{"compound": "rhombohedral Mn₅Al₈", "system": "substitutional vanadium on the Al site (next to 9 Al and 3 Mn), substituted fraction x = 1/16", "method": "GGA-PBEsol", "energy of substitution [eV]": -1.1}